cubic double perovskite Sr$_{2}$GaSbO$_{6}$ was studied in DFT (PBEsol), where its V/N equals 12 Å3/atom.